Computed values

A Zn atom (bonded to 4 O; 2.41 Å from the defect) at interstitial H (charge +1; as a hydroxyl; nearest metals Zn at 2.2 Å, Zn at 2.4 Å, Ga at 2.4 Å, In at 2.7 Å and Zn at 2.8 Å) in amorphous InGaZnO_x (In/Ga/Zn molar ratio 1/3/6) was studied in HSE06 on r²SCAN geometries (remark: such values missed their lab check; a learned potential made the glass), where its ⁶⁷Zn quadrupole coupling C_Q (eQV_zz/h) equals -16.4 MHz.